First-principles data

Calculations on In3Zn3Pt2PdZr3 (Imm2) (external pressure of 10 GPa) with DFT (r2SCAN) yield a density of states within about 0.4 eV of the Fermi level of 0.332 states/eV per atom.
With rev-vdW-DF2, we obtain for ordered MgMnSi0.75Ge0.25 (I4mm) ([110] axis strained by +1.5%, remaining dimensions unchanged) (remark: not the ground state; doubtful: the result may owe much to the strain of another method's geometry) a density of states within about 0.4 eV of the Fermi level of 0.592 states/eV per atom, a spin polarisation near the Fermi level of -15.84 % and a largest spin moment on one atom of 2.037 μB.
With rVV10, we obtain for TaW3Se4Te4 (Pmm2) a density of states within about 0.4 eV of the Fermi level of 0.303 states/eV per atom, a shear modulus (Hill average) of 28.27 GPa, a Young's modulus (Hill average) of 69.91 GPa and a Poisson's ratio (Hill average) of 0.236.
With DFT-LDA, we obtain for Hf3SnSe8 (P2) a density of states within about 0.4 eV of the Fermi level of 0.264 states/eV per atom.
Calculations on Ta4NiIr7 (C2/m) (-1% biaxial strain in the (001) plane) with optB86b-vdW yield a density of states within about 0.4 eV of the Fermi level of 0.580 states/eV per atom.
With SCAN, we obtain for VS (P-6m2) a density of states within about 0.4 eV of the Fermi level of 0.673 states/eV per atom.
Calculations on ordered Cu5Sn0.5Ge0.5 (C2/m) (external pressure of 3 GPa) with SG4 yield a density of states within about 0.4 eV of the Fermi level of 0.287 states/eV per atom.
Calculations on W2Ti2Ge3Si5 (P4mm) with WC yield a density of states within about 0.4 eV of the Fermi level of 0.352 states/eV per atom.
Calculations on Mo6B2Ge (P312) with LAK yield a density of states within about 0.4 eV of the Fermi level of 0.477 states/eV per atom.
With optB86b-vdW, we obtain for Nb3TiB4 (Cm) a density of states within about 0.4 eV of the Fermi level of 0.295 states/eV per atom.
Calculations on Ni6Pt2Fe2CuMn (I4mm) with AM05 yield a density of states within about 0.4 eV of the Fermi level of 1.093 states/eV per atom, a spin polarisation near the Fermi level of -28.34 % and a largest spin moment on one atom of 3.305 μB.
With BEEF-vdW, we obtain for ZrPtSe2Te2 (Pm) a density of states within about 0.4 eV of the Fermi level of 0.233 states/eV per atom.
Calculations on Ta4WRu (P4/mmm) with hybrid DFT (HSE06) yield a density of states within about 0.4 eV of the Fermi level of 0.413 states/eV per atom.
Calculations on ordered Cd0.5Hg0.5Sn0.5Ge0.5As2 (I-4) with hybrid DFT (HSE06) yield a density of states within about 0.4 eV of the Fermi level of 0.064 states/eV per atom and an energy of mixing from Cd2SnGeAs4 and Hg2SnGeAs4 in the I-42m structure of 0.490 meV/atom.
With r2SCAN+SOC, we obtain for HgPtHf (P21/m) a density of states within about 0.4 eV of the Fermi level of 0.407 states/eV per atom.
Calculations on MgHfB4 (P6/mmm) (SL with (m, n) = (2, 2)) with DFT (r2SCAN) yield a density of states within about 0.4 eV of the Fermi level of 0.133 states/eV per atom.